Relaxed structures from a DFT study of interstitial W in Ge4Se3S (P-1)

They can include metastable forms and reference structures, such as a clean host or a free molecule. Learned potentials proposed many of the starting structures, and made any amorphous part.

A periodic cell (Ge32S8Se24W, charge +3, net moment 3 μB), relaxed in DD-RSH-CAM:
65
Lattice="-11.7588 0.0165 -0.0215 3.5389 -2.9523 -10.8487 -3.7098 -11.5476 0.0072" pbc="T T T"
Ge -4.884 -4.504 -10.37
Ge -11.885 -13.366 -9.596
Ge -6.031 -13.453 -9.473
Ge -3.481 -10.551 -9.525
Ge -1.042 -7.667 -9.529
Ge -9.292 -10.648 -9.398
Ge -6.867 -7.527 -9.436
Ge 1.441 -4.808 -9.412
Se -2.605 -13.817 -9.277
Se -0.099 -10.861 -9.251
Se -3.55 -8.023 -9.263
Se -1.083 -5.138 -9.255
Se -6.011 -10.889 -9.243
Se -9.372 -8.073 -9.192
Se -8.569 -13.889 -9.073
Se -6.925 -4.965 -8.985
S -3.908 -5.218 -7.209
S -3.054 -10.905 -7.149
Se -0.674 -8.005 -7.013
Se -6.484 -7.947 -6.981
S -10.043 -5.203 -6.988
W -5.705 -3.634 -6.986
Se -1.821 -2.211 -7.014
Se -7.779 -2.129 -7.007
S -8.748 -10.838 -6.914
Ge -3.032 -13.297 -6.821
Ge -0.687 -10.527 -6.793
Ge -6.338 -10.472 -6.735
Ge -9.92 -7.621 -6.719
Ge -3.967 -7.594 -6.744
Ge -1.603 -4.745 -6.737
Ge -7.982 -4.768 -5.957
Ge -8.725 -12.879 -5.855
Ge -12.65 -12.816 -4.757
Ge -5.196 -4.158 -4.296
Ge -10.284 -9.573 -4.171
Ge -2.013 -6.995 -4.166
Ge 0.343 -4.051 -4.193
Ge -4.372 -9.711 -4.148
Ge -7.841 -6.938 -4.116
Ge -3.026 -1.285 -4.077
S -8.942 -3.628 -4.001
Se -4.337 -12.308 -3.9
Se -10.226 -12.187 -3.947
S -1.997 -9.391 -3.784
S -7.88 -9.3 -3.826
Se -11.246 -6.551 -3.844
Se -5.314 -6.59 -3.845
S -2.929 -3.633 -3.815
Se -5.907 -3.634 -1.898
Se -9.504 -0.665 -1.779
Se -10.805 -9.382 -1.655
Se -8.329 -6.463 -1.668
Se -11.753 -3.619 -1.68
Se -3.56 -0.676 -1.723
Se -4.914 -9.393 -1.638
Se -2.413 -6.515 -1.634
Ge -8.395 -3.957 -1.528
Ge -13.34 -9.681 -1.437
Ge -7.443 -9.647 -1.432
Ge -6.009 -1.154 -1.414
Ge -0.209 -1.11 -1.352
Ge -4.91 -6.859 -1.256
Ge -10.868 -6.841 -1.323
Ge -2.497 -4.009 -1.331

A periodic cell (Ge32S8Se24W, charge +2, net moment 2 μB), relaxed in DD-RSH-CAM:
65
Lattice="-11.7588 0.0165 -0.0215 3.5389 -2.9523 -10.8487 -3.7098 -11.5476 0.0072" pbc="T T T"
Ge -1.138 -7.662 -9.576
Ge -5.957 -13.461 -9.475
Ge -11.755 -13.41 -9.539
Ge -9.397 -10.47 -9.485
Ge -7.022 -7.651 -9.459
Ge -3.434 -10.569 -9.443
Ge 1.251 -4.807 -9.414
Se -1.315 -5.12 -9.275
Se -2.5 -13.776 -9.242
Se -0.123 -10.899 -9.164
Se -3.632 -8.036 -9.211
Ge -4.583 -4.845 -9.225
Se -5.992 -10.955 -9.147
Se -9.508 -7.964 -9.127
Se -7.071 -5.157 -8.957
Se -8.381 -13.841 -8.842
S -3.011 -10.905 -7.072
S -8.944 -10.869 -6.982
Se -0.78 -7.953 -7.041
S 1.246 -5.028 -7.023
Se -1.508 -2.331 -7.002
Se -6.543 -8.115 -6.911
S -3.996 -5.3 -6.919
Se -7.658 -2.193 -6.926
Ge -6.624 -10.544 -6.799
Ge -2.736 -13.294 -6.74
Ge -0.668 -10.472 -6.665
Ge -3.963 -7.741 -6.651
Ge -1.298 -4.98 -6.663
Ge -10.086 -7.34 -6.617
Ge -9.017 -13.169 -6.518
Ge -7.723 -4.732 -6.473
Ge -5.463 -4.431 -5.212
Ge -6.219 -12.559 -5.106
Ge -8.983 -1.174 -4.218
Ge -10.239 -9.637 -4.074
Ge -4.32 -9.595 -4.096
Ge -7.918 -6.942 -4.087
W -4.535 -2.238 -4.063
Ge -2.085 -6.827 -4.019
Ge 0.407 -3.895 -4.031
Se -4.147 -12.162 -3.937
Se -5.395 -6.536 -3.867
S -8.903 -3.568 -3.879
S -7.867 -9.349 -3.781
S -1.969 -9.261 -3.773
Se -11.303 -6.437 -3.819
S -2.703 -3.726 -3.767
Se -10.24 -12.176 -3.633
Se -5.73 -3.479 -1.993
Se -3.618 -0.85 -1.888
Se -9.499 -0.631 -1.69
Se -10.785 -9.293 -1.58
Se -4.91 -9.343 -1.614
Se -8.315 -6.407 -1.608
Ge -8.306 -3.835 -1.573
Se -11.691 -3.558 -1.551
Ge -7.424 -9.844 -1.473
Se -2.429 -6.491 -1.509
Ge -13.326 -9.64 -1.448
Ge -2.501 -3.913 -1.404
Ge -4.943 -6.775 -1.288
Ge -10.832 -6.75 -1.317
Ge -0.211 -1.063 -1.317
Ge -5.932 -1.192 -0.996

A periodic cell (Ge32S8Se24W, charge +1, net moment 1 μB), relaxed in DD-RSH-CAM:
65
Lattice="-11.7588 0.0165 -0.0215 3.5389 -2.9523 -10.8487 -3.7098 -11.5476 0.0072" pbc="T T T"
Ge -1.12 -7.671 -9.578
Ge -5.967 -13.474 -9.5
Ge -11.728 -13.422 -9.524
Ge -9.375 -10.465 -9.463
Ge -7.009 -7.645 -9.462
Ge -3.444 -10.581 -9.45
Ge 1.278 -4.814 -9.41
Se -1.282 -5.139 -9.266
Se -2.474 -13.779 -9.241
Se -5.995 -10.958 -9.156
Se -0.104 -10.906 -9.168
Se -3.623 -8.044 -9.211
Ge -4.548 -4.835 -9.232
Se -9.5 -7.955 -9.127
Se -7.042 -5.148 -8.969
Se -8.372 -13.837 -8.816
S -2.999 -10.911 -7.079
S -8.954 -10.851 -6.988
Se -0.757 -7.969 -7.041
S 1.27 -5.03 -7.014
Se -1.46 -2.351 -7.031
Se -6.537 -8.11 -6.923
S -3.961 -5.317 -6.932
Se -7.646 -2.198 -6.931
Ge -6.622 -10.562 -6.783
Ge -2.701 -13.3 -6.738
Ge -0.654 -10.487 -6.673
Ge -3.964 -7.745 -6.66
Ge -1.252 -4.985 -6.666
Ge -10.061 -7.343 -6.614
Ge -8.998 -13.159 -6.456
Ge -7.658 -4.741 -6.484
Ge -5.401 -4.372 -5.25
Ge -6.25 -12.694 -5.114
Ge -8.972 -1.163 -4.209
Ge -10.24 -9.667 -4.088
Ge -4.353 -9.614 -4.106
Ge -7.917 -6.947 -4.104
W -4.565 -2.225 -4.089
Se -4.173 -12.187 -3.953
Ge -2.109 -6.812 -4.02
Ge 0.386 -3.888 -4.033
Se -5.398 -6.516 -3.887
S -8.917 -3.559 -3.873
S -7.868 -9.357 -3.783
S -2.002 -9.257 -3.775
Se -11.325 -6.424 -3.811
S -2.722 -3.717 -3.727
Se -10.248 -12.179 -3.531
Se -5.765 -3.434 -1.976
Se -3.673 -0.832 -1.866
Se -9.527 -0.616 -1.694
Se -10.807 -9.284 -1.596
Se -4.926 -9.346 -1.624
Se -8.319 -6.403 -1.622
Ge -8.316 -3.827 -1.57
Se -11.721 -3.552 -1.554
Ge -7.441 -9.846 -1.47
Ge -13.351 -9.626 -1.451
Se -2.446 -6.482 -1.51
Ge -2.54 -3.899 -1.381
Ge -4.961 -6.772 -1.321
Ge -10.836 -6.744 -1.318
Ge -0.246 -1.055 -1.35
Ge -5.996 -1.14 -0.954

A periodic cell (Ge32S8Se24W), relaxed in DD-RSH-CAM with forces of up to 0.15 eV/Å left:
65
Lattice="-11.7588 0.0165 -0.0215 3.5389 -2.9523 -10.8487 -3.7098 -11.5476 0.0072" pbc="T T T"
Ge -1.121 -7.687 -9.569
Ge -5.992 -13.459 -9.503
Ge -11.742 -13.43 -9.526
Ge -7.008 -7.623 -9.452
Ge -3.462 -10.59 -9.441
Ge -9.365 -10.462 -9.434
Ge 1.273 -4.815 -9.415
Se -1.288 -5.149 -9.279
Se -2.492 -13.78 -9.249
Se -6.008 -10.947 -9.153
Se -0.104 -10.906 -9.177
Se -3.626 -8.05 -9.209
Ge -4.559 -4.806 -9.241
Se -9.502 -7.944 -9.129
Se -7.051 -5.126 -8.965
Se -8.389 -13.814 -8.804
S -2.995 -10.926 -7.074
S -8.961 -10.829 -6.982
Se -0.756 -7.977 -7.038
S 1.262 -5.024 -7.026
Se -1.47 -2.353 -7.04
Se -7.659 -2.178 -6.953
Se -6.558 -8.081 -6.922
S -3.971 -5.309 -6.946
Ge -2.699 -13.322 -6.734
Ge -6.612 -10.556 -6.74
Ge -0.65 -10.502 -6.679
Ge -3.99 -7.729 -6.659
Ge -1.271 -4.987 -6.69
Ge -10.059 -7.332 -6.616
Ge -7.647 -4.717 -6.455
Ge -8.996 -13.144 -6.407
Ge -5.383 -4.314 -5.231
Ge -6.248 -12.787 -5.06
Ge -8.951 -1.171 -4.211
Ge -10.238 -9.676 -4.095
Ge -4.351 -9.635 -4.113
Ge -7.899 -6.95 -4.101
W -4.559 -2.225 -4.106
Ge -2.163 -6.737 -4.008
Ge 0.319 -3.848 -4.013
Se -4.153 -12.215 -3.947
Se -5.381 -6.521 -3.88
S -8.913 -3.554 -3.883
S -7.866 -9.363 -3.785
S -2.019 -9.247 -3.777
Se -11.366 -6.388 -3.823
S -2.648 -3.817 -3.705
Se -10.22 -12.186 -3.561
Se -5.74 -3.438 -2.003
Se -3.657 -0.845 -1.887
Se -9.496 -0.62 -1.694
Se -4.923 -9.366 -1.628
Se -10.819 -9.268 -1.612
Se -8.328 -6.402 -1.628
Ge -8.304 -3.819 -1.598
Ge -7.436 -9.867 -1.477
Ge -13.367 -9.618 -1.472
Se -2.437 -6.519 -1.481
Se -11.668 -3.568 -1.521
Ge -2.513 -3.915 -1.396
Ge -4.959 -6.795 -1.325
Ge -10.851 -6.722 -1.339
Ge -0.206 -1.069 -1.337
Ge -5.99 -1.145 -0.989

A periodic cell (Ge32S8Se24W, charge -1, net moment 1 μB), relaxed in DD-RSH-CAM with forces of up to 0.14 eV/Å left:
65
Lattice="-11.7588 0.0165 -0.0215 3.5389 -2.9523 -10.8487 -3.7098 -11.5476 0.0072" pbc="T T T"
Ge -1.106 -7.729 -9.559
Ge -11.725 -13.439 -9.516
Ge -5.958 -13.431 -9.465
Ge -6.988 -7.55 -9.458
Ge -3.475 -10.589 -9.418
Ge -9.328 -10.458 -9.385
Ge 1.296 -4.825 -9.409
Se -2.483 -13.792 -9.253
Se -1.26 -5.189 -9.287
Ge -4.533 -4.748 -9.287
Se -0.076 -10.902 -9.177
Se -3.619 -8.052 -9.205
Se -5.992 -10.937 -9.063
Se -9.488 -7.927 -9.134
Se -7.044 -5.021 -9.097
Se -8.373 -13.775 -8.814
S -2.967 -10.943 -7.063
Se -0.739 -8.002 -7.029
S -3.944 -5.26 -6.988
S 1.279 -5.023 -7.021
Se -1.48 -2.399 -7.035
Se -7.671 -2.221 -6.966
S -8.937 -10.82 -6.947
Se -6.606 -7.783 -6.941
Ge -2.711 -13.344 -6.732
Ge -12.372 -10.514 -6.706
Ge -4.057 -7.653 -6.672
Ge -1.239 -4.991 -6.705
Ge -6.574 -10.444 -6.601
Ge -10.043 -7.339 -6.63
Ge -7.583 -4.859 -6.577
Ge -9.025 -13.154 -6.396
Ge -5.399 -4.331 -5.271
Ge -6.346 -12.703 -5.121
Ge -8.985 -1.18 -4.174
Ge -10.237 -9.711 -4.121
Ge -4.331 -9.684 -4.127
Ge -7.905 -6.95 -4.111
W -4.581 -2.277 -4.104
Ge -2.18 -6.724 -4.009
Ge 0.284 -3.842 -4
Se -4.207 -12.246 -3.91
Se -5.392 -6.531 -3.891
S -8.941 -3.558 -3.852
S -7.86 -9.377 -3.812
S -2.005 -9.267 -3.784
Se -11.384 -6.379 -3.815
S -2.684 -3.866 -3.689
Se -10.229 -12.218 -3.554
Se -5.76 -3.457 -1.972
Se -3.653 -0.861 -1.904
Se -9.481 -0.634 -1.667
Se -4.92 -9.373 -1.64
Se -10.811 -9.28 -1.63
Se -8.331 -6.423 -1.627
Ge -8.322 -3.832 -1.575
Ge -7.429 -9.878 -1.496
Ge -13.359 -9.628 -1.483
Se -2.442 -6.546 -1.472
Se -11.702 -3.57 -1.513
Ge -2.545 -3.945 -1.389
Ge -4.965 -6.804 -1.331
Ge -10.852 -6.741 -1.335
Ge -0.212 -1.064 -1.331
Ge -5.976 -1.153 -0.974

A periodic cell (Ge32S8Se24W, charge -2), relaxed in DD-RSH-CAM:
65
Lattice="-11.7588 0.0165 -0.0215 3.5389 -2.9523 -10.8487 -3.7098 -11.5476 0.0072" pbc="T T T"
Ge -5.909 -13.484 -9.463
Ge -11.676 -13.397 -9.495
Ge -1.125 -7.751 -9.549
Ge -3.448 -10.619 -9.408
Ge -7.002 -7.452 -9.425
Ge 1.303 -4.832 -9.401
Ge -9.273 -10.446 -9.344
Se -1.26 -5.213 -9.305
Ge -4.561 -4.718 -9.319
Se -2.449 -13.796 -9.249
Se -0.037 -10.845 -9.202
Se -3.642 -8.084 -9.197
Se -9.496 -7.91 -9.131
Se -7.089 -4.916 -9.14
Se -5.933 -11.01 -9.038
Se -8.34 -13.767 -8.805
S -2.931 -10.978 -7.056
Se -0.744 -8.011 -7.019
S -3.936 -5.229 -7.026
S 1.272 -5.022 -7.021
Se -1.476 -2.448 -7.045
Se -7.699 -2.133 -6.975
S -8.855 -10.81 -6.93
Se -6.647 -7.525 -6.91
Ge -12.327 -10.549 -6.73
Ge -4.111 -7.604 -6.682
Ge -1.243 -5.014 -6.727
Ge 1.005 -1.832 -6.737
Ge -10.054 -7.344 -6.631
Ge -7.545 -5.076 -6.602
Ge -6.452 -10.458 -6.541
Ge -9.081 -13.136 -6.383
Ge -5.439 -4.32 -5.317
Ge -6.43 -12.672 -5.207
Ge -10.214 -9.725 -4.154
Ge -9.01 -1.168 -4.156
Ge -4.315 -9.696 -4.118
Ge -7.879 -6.966 -4.096
W -4.6 -2.312 -4.125
Ge -2.183 -6.71 -4.018
Ge 0.274 -3.833 -3.988
Se -4.245 -12.257 -3.901
Se -5.389 -6.517 -3.859
S -7.833 -9.392 -3.815
S -1.984 -9.277 -3.781
Se -11.383 -6.375 -3.811
S -8.971 -3.539 -3.824
S -2.719 -3.89 -3.687
Se -10.237 -12.231 -3.57
Se -5.793 -3.465 -1.949
Se -3.671 -0.875 -1.907
Se -10.802 -9.288 -1.656
Se -9.491 -0.636 -1.658
Se -4.915 -9.394 -1.624
Se -8.343 -6.424 -1.63
Ge -8.34 -3.827 -1.551
Ge -7.425 -9.896 -1.494
Ge -13.349 -9.627 -1.485
Se -2.443 -6.556 -1.477
Se -11.73 -3.571 -1.502
Ge -2.57 -3.962 -1.391
Ge -0.239 -1.058 -1.352
Ge -10.861 -6.759 -1.335
Ge -4.962 -6.828 -1.313
Ge -5.996 -1.148 -0.979

A periodic cell (Ge32S8Se24W, charge -3, net moment 1 μB), relaxed in DD-RSH-CAM:
65
Lattice="-11.7588 0.0165 -0.0215 3.5389 -2.9523 -10.8487 -3.7098 -11.5476 0.0072" pbc="T T T"
Ge -6.139 -13.178 -10.182
Ge -6.996 -7.714 -9.554
Ge 1.136 -4.58 -9.612
Ge -9.41 -10.563 -9.477
Ge -1.124 -7.493 -9.517
Ge -11.777 -13.434 -9.445
Ge -3.521 -10.405 -9.392
Ge -4.545 -4.746 -9.407
Se -8.511 -13.732 -9.297
Se -6.053 -10.777 -9.295
Se -3.644 -7.831 -9.325
Se -9.499 -8.033 -9.2
Se -7.082 -5.186 -9.188
Se -1.284 -4.991 -9.088
Se -0.099 -10.935 -8.986
Se -2.533 -13.711 -8.933
S -8.758 -11.04 -7.145
S -3.671 -10.22 -6.977
Se -6.501 -8.045 -7.008
Se -0.7 -7.963 -7.007
S -9.887 -5.16 -7.035
S -4.264 -4.935 -7.039
Se -7.512 -2.323 -6.968
Se -1.757 -2.16 -6.863
Ge -3.958 -7.73 -6.761
Ge -4.988 -1.97 -6.803
Ge -6.13 -10.582 -6.745
Ge -9.978 -7.57 -6.702
Ge -7.422 -4.834 -6.672
Ge -1.939 -4.67 -6.555
Ge -12.121 -10.542 -6.51
Ge 0.827 -1.951 -6.429
W -2.402 -11.322 -5.318
Ge -9.91 -10.106 -5.27
Ge -10.943 -4.126 -5.072
Ge -2.897 -1.337 -4.665
Ge -1.944 -7.046 -4.165
Ge -7.817 -7.156 -4.093
Ge -5.431 -3.974 -4.135
Ge -8.84 -1.135 -4.066
Se -10.097 -12.372 -3.95
S -8.817 -3.52 -3.993
Ge -4.574 -9.635 -3.902
Se -11.247 -6.943 -3.884
S -3.048 -3.681 -3.863
Se -4.293 -12.133 -3.709
Se -5.352 -6.497 -3.732
S -2.159 -9.469 -3.644
S -7.555 -9.436 -3.642
Se -8.386 -6.472 -1.655
Se -11.819 -3.605 -1.729
Se -10.733 -9.453 -1.564
Se -2.428 -6.486 -1.604
Ge -8.571 -3.939 -1.576
Se -5.995 -3.56 -1.642
Ge -2.513 -3.923 -1.462
Se -9.381 -0.765 -1.52
Se -3.463 -0.7 -1.518
Ge -10.907 -6.899 -1.419
Ge -5.939 -1.021 -1.397
Ge -13.242 -9.793 -1.271
Ge -7.369 -9.716 -1.329
Se -4.876 -9.277 -1.268
Ge -4.927 -6.742 -1.214
Ge -0.104 -1.21 -1.186

A periodic cell (Ge32S8Se24W, charge -4), relaxed in DD-RSH-CAM with forces of up to 0.14 eV/Å left:
65
Lattice="-11.7588 0.0165 -0.0215 3.5389 -2.9523 -10.8487 -3.7098 -11.5476 0.0072" pbc="T T T"
Ge -6.14 -13.193 -10.182
Ge 1.164 -4.604 -9.585
Ge -11.769 -13.434 -9.461
Ge -9.433 -10.586 -9.487
Ge -6.993 -7.73 -9.542
Ge -1.122 -7.458 -9.506
Ge -3.511 -10.416 -9.382
Ge -4.539 -4.748 -9.398
Se -8.497 -13.738 -9.294
Se -6.041 -10.786 -9.293
Se -3.638 -7.841 -9.318
Se -9.498 -8.051 -9.209
Se -7.078 -5.199 -9.189
Se -1.281 -4.959 -9.085
Se -2.514 -13.739 -9
Se -0.11 -10.934 -9.001
S -8.75 -11.06 -7.162
S -9.857 -5.171 -7.054
S -3.656 -10.226 -6.968
Se -6.499 -8.052 -7.006
Se -0.699 -7.94 -7.014
S -4.291 -4.896 -7.028
Se -7.487 -2.347 -6.978
Se -1.741 -2.146 -6.837
Ge -4.948 -2.016 -6.796
Ge -6.126 -10.595 -6.743
Ge -3.939 -7.787 -6.746
Ge -9.982 -7.584 -6.717
Ge -7.376 -4.841 -6.68
Ge -12.165 -10.574 -6.474
Ge -1.954 -4.645 -6.546
Ge 0.915 -1.909 -6.423
W -2.399 -11.341 -5.303
Ge -9.924 -10.132 -5.316
Ge -10.922 -4.105 -5.143
Ge -2.877 -1.306 -4.627
Ge -1.937 -7.105 -4.175
Ge -7.826 -7.14 -4.093
Ge -5.442 -3.952 -4.127
Ge -8.87 -1.144 -4.063
Se -10.122 -12.383 -3.954
S -8.815 -3.545 -3.997
Ge -4.588 -9.585 -3.882
Se -11.242 -6.93 -3.88
S -3.057 -3.662 -3.853
Se -4.293 -12.073 -3.676
S -7.549 -9.417 -3.653
Se -5.36 -6.476 -3.728
S -2.163 -9.499 -3.635
Se -11.837 -3.578 -1.729
Se -10.748 -9.462 -1.552
Se -8.386 -6.48 -1.646
Se -2.427 -6.482 -1.614
Ge -8.59 -3.945 -1.588
Se -6.011 -3.549 -1.636
Se -3.49 -0.695 -1.564
Ge -2.52 -3.922 -1.457
Se -9.405 -0.768 -1.476
Ge -10.914 -6.913 -1.42
Ge -5.959 -1.006 -1.416
Ge -13.278 -9.801 -1.262
Ge -7.38 -9.714 -1.344
Se -4.886 -9.248 -1.289
Ge -4.924 -6.716 -1.211
Ge -0.125 -1.178 -1.166

A periodic cell (Ge32S8Se24W, charge +6), relaxed in DD-RSH-CAM with forces of up to 0.15 eV/Å left:
65
Lattice="-11.7588 0.0165 -0.0215 3.5389 -2.9523 -10.8487 -3.7098 -11.5476 0.0072" pbc="T T T"
Ge -0.39 -13.331 -10.402
Ge -9.468 -10.277 -10.434
Ge -6.975 -7.667 -9.643
Ge -1.108 -7.702 -9.49
Ge 1.372 -4.798 -9.478
Ge -5.722 -13.382 -9.447
Ge -3.389 -10.482 -9.393
Ge -4.542 -4.894 -9.376
Se -2.66 -13.786 -9.296
Se -8.536 -13.665 -9.309
Se -9.488 -7.982 -9.349
Se -3.622 -7.928 -9.272
Se -1.144 -5.18 -9.28
Se -7.025 -5.119 -9.304
Se -5.903 -10.902 -9.249
Se -11.501 -11.184 -9.059
W -9.812 -12.525 -7.743
S -8.775 -10.673 -7.073
Se -6.54 -7.948 -7.088
S -9.943 -5.215 -7.127
S -3.103 -10.877 -6.99
Se -0.683 -7.98 -6.953
S -4.084 -5.076 -7.039
Se -1.805 -2.232 -6.982
Se -7.863 -2.365 -6.948
Ge -6.333 -10.459 -6.773
Ge -9.895 -7.627 -6.782
Ge -4.049 -7.482 -6.778
Ge -7.584 -4.974 -6.822
Ge -1.681 -4.769 -6.798
Ge -2.978 -13.308 -6.72
Ge -0.898 -10.392 -6.099
Ge -5.163 -1.818 -5.389
Ge -1.859 -6.987 -4.523
Ge -4.434 -9.796 -4.307
Ge -10.182 -9.611 -4.162
Ge -7.938 -6.831 -4.177
Ge -11.219 -4.037 -4.231
Ge -8.979 -1.305 -4.222
S -2.017 -9.424 -3.985
Se -11.152 -6.586 -3.955
Se -4.364 -12.331 -3.938
Se -5.359 -6.398 -3.912
Ge -5.125 -3.972 -3.909
Ge -3.032 -1.401 -3.907
S -7.827 -9.265 -3.841
S -8.85 -3.664 -3.802
Se -10.235 -12.205 -3.687
S -2.831 -3.706 -3.599
Se -9.423 -0.733 -1.76
Se -10.76 -9.404 -1.682
Se -4.964 -9.239 -1.726
Se -2.487 -6.491 -1.692
Se -11.703 -3.676 -1.689
Ge -13.252 -9.776 -1.605
Se -8.306 -6.473 -1.647
Se -5.892 -3.602 -1.618
Se -3.521 -0.65 -1.615
Ge -7.505 -9.608 -1.48
Ge -10.795 -6.859 -1.446
Ge -8.483 -3.935 -1.42
Ge -0.125 -1.197 -1.388
Ge -5.011 -6.691 -1.337
Ge -2.412 -3.999 -1.144
Ge -5.954 -1.115 -1.107

A periodic cell (Ge32S8Se24W, charge +4), relaxed in DD-RSH-CAM:
65
Lattice="-11.7588 0.0165 -0.0215 3.5389 -2.9523 -10.8487 -3.7098 -11.5476 0.0072" pbc="T T T"
Ge -4.921 -4.472 -10.361
Ge -0.277 -13.316 -9.83
Ge -6.046 -13.453 -9.477
Ge -3.487 -10.532 -9.544
Ge -1.034 -7.653 -9.5
Ge -9.299 -10.65 -9.414
Ge -6.866 -7.55 -9.444
Ge 1.379 -4.758 -9.407
Se -2.704 -13.775 -9.29
Se -6.013 -10.895 -9.251
Se -3.554 -7.989 -9.286
Se -0.114 -10.854 -9.244
Se -9.369 -8.075 -9.198
Se -1.133 -5.135 -9.165
Se -8.615 -13.896 -8.99
Se -6.926 -4.981 -8.947
S -3.09 -10.86 -7.163
S -3.976 -5.206 -7.116
Se -6.481 -7.977 -6.996
Se -0.636 -8.007 -6.997
S -10.027 -5.211 -6.968
W -5.71 -3.694 -6.951
Se -7.887 -2.167 -7.033
Se -1.859 -2.195 -7.012
S -8.733 -10.922 -6.927
Ge -3.07 -13.255 -6.816
Ge -0.726 -10.516 -6.796
Ge -3.987 -7.628 -6.793
Ge -6.338 -10.501 -6.741
Ge -9.864 -7.644 -6.711
Ge -1.632 -4.717 -6.658
Ge -8.046 -4.5 -6.075
Ge -8.676 -12.977 -5.902
Ge -12.603 -12.74 -4.835
Ge -5.144 -4.194 -4.365
Ge -10.25 -9.53 -4.188
Ge -7.848 -6.887 -4.159
Ge 0.328 -4.056 -4.217
Ge -4.373 -9.722 -4.129
Ge -2.01 -6.994 -4.148
Ge -3.022 -1.291 -4.096
Se -10.214 -12.158 -4.028
S -8.974 -3.6 -4.043
Se -4.336 -12.317 -3.899
Se -5.297 -6.59 -3.858
S -2.005 -9.402 -3.778
S -7.856 -9.238 -3.823
Se -11.246 -6.554 -3.845
S -2.917 -3.644 -3.831
Se -5.905 -3.615 -2.061
Se -9.523 -0.661 -1.757
Se -3.61 -0.67 -1.756
Se -10.796 -9.392 -1.664
Se -8.323 -6.459 -1.685
Se -11.732 -3.626 -1.692
Se -4.922 -9.354 -1.594
Se -2.4 -6.51 -1.607
Ge -8.394 -3.958 -1.623
Ge -6.065 -1.134 -1.55
Ge -13.327 -9.67 -1.441
Ge -7.469 -9.637 -1.432
Ge -0.221 -1.13 -1.352
Ge -10.857 -6.843 -1.326
Ge -4.905 -6.795 -1.251
Ge -2.48 -4.01 -1.329

A periodic cell (Ge32S8Se24W, charge +4, net moment 2 μB), relaxed in DD-RSH-CAM:
65
Lattice="-11.7588 0.0165 -0.0215 3.5389 -2.9523 -10.8487 -3.7098 -11.5476 0.0072" pbc="T T T"
Ge -4.912 -4.485 -10.28
Ge -11.874 -13.354 -9.6
Ge -3.5 -10.529 -9.566
Ge -6.08 -13.451 -9.492
Ge -1.045 -7.641 -9.527
Ge -9.299 -10.659 -9.42
Ge -6.897 -7.496 -9.444
Ge 1.469 -4.789 -9.374
Se -2.603 -13.806 -9.293
Se -6.031 -10.884 -9.273
Se -0.112 -10.858 -9.269
Se -3.568 -7.991 -9.325
Se -9.39 -8.069 -9.221
Se -1.063 -5.122 -9.233
Se -8.614 -13.882 -8.968
Se -6.976 -4.942 -8.923
S -3.087 -10.861 -7.194
S -3.969 -5.192 -7.243
Se -6.486 -7.951 -7.009
Se -0.676 -7.989 -7.014
Se -1.833 -2.191 -7.038
Se -7.786 -2.092 -7.02
Ge -3.051 -13.256 -6.863
S -8.75 -10.889 -6.931
S -9.987 -5.228 -6.908
Ge -6.348 -10.483 -6.76
Ge -0.723 -10.502 -6.825
Ge -3.977 -7.582 -6.804
W -5.811 -3.689 -6.847
Ge -9.906 -7.662 -6.736
Ge -1.647 -4.725 -6.748
Ge -8.743 -12.899 -5.828
Ge -8.004 -4.805 -5.818
Ge -12.669 -12.763 -4.884
Ge -5.148 -4.192 -4.315
Ge -4.376 -9.739 -4.193
Ge -10.323 -9.477 -4.212
Ge -1.995 -7.05 -4.212
Ge 0.314 -4.073 -4.245
Ge -7.752 -6.857 -4.075
Ge -3.042 -1.296 -4.101
Se -10.27 -12.104 -4.002
S -8.996 -3.593 -4.035
Se -4.361 -12.329 -3.91
S -7.897 -9.163 -3.897
Se -11.239 -6.568 -3.862
S -2 -9.441 -3.798
Se -5.264 -6.594 -3.835
S -2.933 -3.636 -3.819
Se -5.915 -3.585 -2.026
Se -3.619 -0.62 -1.787
Se -10.807 -9.388 -1.68
Se -4.915 -9.384 -1.685
Se -2.38 -6.544 -1.651
Se -8.342 -6.431 -1.712
Se -11.729 -3.638 -1.72
Se -9.529 -0.69 -1.735
Ge -8.407 -3.915 -1.576
Ge -7.444 -9.597 -1.48
Ge -6.073 -1.086 -1.534
Ge -13.35 -9.703 -1.439
Ge -10.899 -6.85 -1.345
Ge -2.449 -4.058 -1.287
Ge -0.23 -1.133 -1.349
Ge -4.86 -6.876 -1.2
